DFT results

| Formula | Space group | System | Functional | Remark | Result | expt. |
|---|---|---|---|---|---|---|
| In2Pd5 | Cccm | - | r2SCAN-L | doubtful: it includes the strain energy of another functional's geometry | formation enthalpy -0.4 eV atom⁻¹ | - |
| zinc carbodiimide | R-3m | - | PET-OMAD-S (machine-learned potential) | - | isotropic shear modulus μ (Hill approximation) 28.19 GPa; Young's modulus (Voigt–Reuss–Hill average) 78.31 GPa; stiffness matrix element C11 149.0 GPa; stiffness matrix element C12 68.31 GPa; stiffness matrix element C13 83.24 GPa; stiffness matrix element C33 390.1 GPa | - |
| RhRu9 | P-6m2 | - | PBEsol | - | volumetric mass density 12.62 g/cc; average nearest-neighbor distance 2.622 angstrom; a-axis lattice constant 2.691 angstrom; c-axis lattice parameter 21.26 angstrom; ⟨d⟩ from the Rh site to its 12 NNs 2.681 angstrom | - |
| Ge2SeTe | Pmn21 | - | r2SCAN+rVV10 | - | hole effective mass (harmonic mean over directions) 0.203 mₑ | - |
| HfZr2N | Cmmm | - | PBEsol | - | bulk modulus K 129 GPa | - |
| InAlRh2 | P-3m1 | - | LDA | - | near-Fermi-level density of states (DOS, window half-width ≈ 0.4 eV) 0.425 states/eV per atom | - |
| Al3NiIn3Ge2 | P-62m | - | HSE06 | - | calculated band gap 0.0 eV | - |
| Pb4TiZr4Sc | P4/m | - | r²SCAN | - | volumetric mass density 9.076 g/cc; average nearest-neighbor distance 2.928 angstrom; a-axis lattice constant 7.648 angstrom; c-axis lattice parameter 4.024 angstrom; ⟨d⟩ from the Pb site to its 9 NNs 3.016 angstrom | - |
| KCsGe2Sb2 | P3m1 | - | PBEsol | - | bulk modulus K 28 GPa | - |
| Ba2HfSnS6 | Pmn21 | - | LAK | doubtful: it includes the strain energy of another functional's geometry | formation enthalpy -1.7 eV atom⁻¹ | - |
| CaCoGe | C2/m | at 6 GPa | PET-OMAD-S (machine-learned potential) | - | atomic volume 17 A^3/atom | - |
| zinc-blende indium monoantimonide | F-43m | - | PBEsol | - | bulk modulus K 44 GPa | bulk modulus = 46.2 GPa |
| Co2MnCrZr2 | Cmcm | - | PBEsol | doubtful | formation enthalpy -0.2 eV atom⁻¹ | - |
| AgCaTeI | R-3m | - | HSE06+D3 | - | calculated smallest valence-to-conduction band gap at the same k-point 2.774 eV; hole effective mass (harmonic mean over directions) 0.523 mₑ | - |
| MnFe4 | C2/m | +1.2% biaxial strain in the (001) plane | r²SCAN | - | net magnetic moment μ 2.7 μB per atom | - |
| molybdenum diphosphide | Cmc21 | at 6 GPa | rev-vdW-DF2 | - | near-Fermi-level density of states (DOS, window half-width ≈ 0.2 eV) 0.166 states/eV per atom | - |
| InPd2Hf | P4/mmm | +1.5% uniaxial strain along [100] | LDA | - | near-Fermi-level density of states (DOS, window half-width ≈ 0.2 eV) 0.507 states/eV per atom; average band velocity magnitude at EF 4.080 10⁵ m/s; energy relative to the unstrained structure 0.996 meV atom⁻¹; σ (uniaxial, tension positive) 1.010 GPa | - |
| LuSiO | R-3m | - | TM | - | calculated smallest valence-to-conduction band gap at the same k-point 1.018 eV | - |
| C17H13F3O5S | P-1 | at 2 GPa | rVV10 | - | unit-cell parameter b 9.042 angstrom; c-axis lattice parameter 10.90 angstrom; volumetric mass density 1.811 g/cc; average nearest-neighbor distance 1.220 angstrom; min. O–1NN distance 1.365 angstrom; distance from oxygen to the furthest atom in its first coordination sphere 1.603 angstrom | - |
| Al10IrCu | Pmmm | - | r²SCAN | - | distance from copper to the furthest atom in its first coordination sphere 2.843 angstrom | - |
| PdCo2Fe9 | P4/mmm | - | SevenNet-0 (machine-learned potential) | - | bulk modulus K 240 GPa | - |
| B4N2PBi | Cm | - | PET-OMat-S (machine-learned potential) | - | atomic volume 14 A^3/atom | - |
| C20H10N4O2 | P-1 | - | r2SCAN+D3(BJ) | - | electron band mass 2.03 mₑ | - |
| TeSe3O | P1 | +3% uniaxial strain along [010] | PBEsol | - | atomic volume 24 A^3/atom | - |
| cubic VBaO3 | - | - | PBEsol | - | near-Fermi-level density of states (DOS, window half-width ≈ 0.2 eV) 0.348 states/eV per atom; spin polarisation in the vicinity of the Fermi level 12.82 % | - |
| lithium iodide | P63/mmc | - | vdW-DF2 | - | bulk modulus K 20 GPa | LiI (rocksalt, Fm-3m): bulk modulus = 17.2 GPa (298 K, isothermal, from compiled compressibilities) |
| β-oxygen | - | - | LDA | - | atomic volume 14 A^3/atom | - |
| Hf2NbV3N6 | P3m1 | - | r²SCAN | - | formation enthalpy -1.4 eV atom⁻¹ | - |
| HgMoF6 | Fm-3m | - | rev-vdW-DF2 | - | calculated band gap 0.2 eV | - |
| FeCaOTe | P21/m | -2% biaxial strain in the (001) plane | PBEsol | - | atomic volume 19 A^3/atom | - |
| TiZr15 | Pm-3m | - | PET-OMat-S (machine-learned potential) | - | lowest ω_opt(Γ) (< 0 if imaginary) -95.80 cm⁻¹ | - |
| Tl2CdSiS4 | I-42m | - | MACE-MPA-0 (machine-learned potential) | - | stiffness matrix element C44 5.91 GPa; Poisson's ratio from the Hill-averaged bulk and shear moduli 0.334; isotropic aggregate VP 2.722 km s⁻¹; S-wave velocity of the polycrystalline material 1.359 km s⁻¹; elastic-constant Debye temperature TD 153.1 K | - |